Rh, (001) thin film, about 9 Å thick by DFT (r2SCAN) => D(E) averaged from about 0.2 eV below to about 0.2 eV above E_F 1.443 states/eV per atom
WAlO4 (#88) by DFT (r2SCAN) => heat of formation -2.6 eV per atom
In4Al3P3As4 (#8), Si on the Al site (Si_{Al}) (site 2 of 3), 1 in 9 by DFT (PBEsol) (remark: doubtful) => substitutional energy 1.6 eV
UPS (#129), neutral S-on-P antisite (S_{P}), 24-atom cell, from the pure elements by PBEsol+D3(BJ)-ATM (remark: doubtful: it includes the strain energy of another functional's geometry) => ΔE_f -0.5 eV
NbPt6Ni2 (#12), (001) slab, 11.5 Å film by hybrid DFT (HSE06) (remark: doubtful: it includes the strain energy of another functional's geometry) => surface energy 2.0 J/m2
ordered PtSe1.8Te0.2 (#156), neutral Se vacancy (V_{Se}) (site 6 of 9), 60-atom cell by r²SCAN+D3(BJ) => D(E) averaged from about 0.4 eV below to about 0.4 eV above E_F 0.240 states/eV per atom
ZnVO3 (Cmcm), (010) surface, 10.2 Å film by PET-OMat-S (machine-learned potential) => surface energy 0.7 J/m2
ordered In0.625Ga0.375P0.375As0.625 (#25), neutral In vacancy (V_{In}) (next to 3 As and 1 P), 32-atom cell, from the pure elements by DFT (r2SCAN) => ΔE_f 3.9 eV
YRhZn4 (#216), Hf on the Y site (Hf_{Y}), 1 in 4 by mBEEF (remark: doubtful) => net spin magnetic moment per cell 0.332 Bohr magnetons, maximum atom-resolved spin moment 0.054 Bohr magnetons
TiPd2In (Fm-3m), Au substituting for Pd, 1 in 16 by DFT (r2SCAN) => lattice parameter a 6.415 Å, doped-site bond distance d_avg, averaged over the 8 nearest neighbours 2.805 Å, relative change in volume per atom 0.623 %
GdPtP (#187), (11-20) slab, 6.2 Å film by hybrid DFT (HSE06) (remark: doubtful: it includes the strain energy of another functional's geometry) => surface energy 1.5 J/m2
akimotoite (MgSiO3) (R-3), Br substituting for O, 4.17% Br by r²SCAN+D3(BJ) => net spin magnetic moment per cell 1 Bohr magnetons, maximum atom-resolved spin moment 0.190 Bohr magnetons